[r2SCAN+rVV10] Zr(NMe2)4 adsorbed on bare Ir(111), coverage 0.98 per nm², intact (remark: this method missed its lab check): adsorption energy (negative if bound) = -4.20 eV